DFT results

compound  space group  theory  result
VNiIr2  P4/mmm  r²SCAN  magnetic polarization J 0.080 T; degree of spin polarisation at the Fermi energy 4 %
K2GeVF6  P-1  r2SCAN+U  magnetic polarization J 0.23 T
Cr(SO4)2  P1  r2SCAN+U  magnetic polarization J 0.17 T
Ni6Pd5Pt  Immm  r²SCAN  magnetic polarization J 0.56 T; degree of spin polarisation at the Fermi energy -78 %
Cs2Pt3US6  Fmmm  r2SCAN+rVV10  magnetic polarization J 0.075 T
Ba4PdPt  C2/c  r2SCAN+rVV10  magnetic polarization J 0.020 T; degree of spin polarisation at the Fermi energy -2 %
Tl3Cu2MgF9  P4/mmm  r²SCAN  magnetic polarization J 0.11 T; degree of spin polarisation at the Fermi energy -100 %
Sr6YFe(BO3)6  R-3  r2SCAN+U  magnetic polarization J 0.15 T
Na4BiNp3S8  R-3m  r²SCAN  magnetic polarization J 0.36 T
Mn4Se5S  C2/m  r²SCAN  magnetic polarization J 0.89 T; degree of spin polarisation at the Fermi energy 100 %
Rb2CuCrSe4  Fddd  r2SCAN+rVV10  magnetic polarization J 0.051 T; degree of spin polarisation at the Fermi energy 100 %
Y2V4Si3C3  C2/c  r²SCAN  magnetic polarization J 0.042 T; degree of spin polarisation at the Fermi energy 2 %
CsCuUS4  P21/m  r2SCAN+rVV10  magnetic polarization J 0.082 T; degree of spin polarisation at the Fermi energy 64 %
GdCrCl6  C2  r2SCAN+U+rVV10  magnetic polarization J 0.22 T
MnRh2Al3  P4/mmm  r²SCAN  magnetic polarization J 0.38 T; degree of spin polarisation at the Fermi energy 11 %
Sr2Sc2Bi2S  I4/mmm  r2SCAN+rVV10  magnetic polarization J 0.080 T; degree of spin polarisation at the Fermi energy 65 %
ZrTaRu2  P4/mmm  r²SCAN  magnetic polarization J 0.072 T; degree of spin polarisation at the Fermi energy 39 %
Ca2NiVO6  P21/m  r2SCAN+U  magnetic polarization J 0.11 T; degree of spin polarisation at the Fermi energy 100 %
ScZrZn4  F-43m  r²SCAN  magnetic polarization J 0.23 T; degree of spin polarisation at the Fermi energy 40 %
cyanochroite (K2Cu(SO4)2·6H2O)  -  r²SCAN  magnetic polarization J 0.036 T
Au2TiAl  P4/mmm  r²SCAN  magnetic polarization J 0.20 T; degree of spin polarisation at the Fermi energy 21 %
GaAm3O6  Cmc21  r²SCAN  magnetic polarization J 1.44 T
Co7Ni2  P-31m  r²SCAN  magnetic polarization J 1.72 T; degree of spin polarisation at the Fermi energy -71 %
Ba2MnUO6  Fm-3m  r2SCAN+U  magnetic polarization J 0.38 T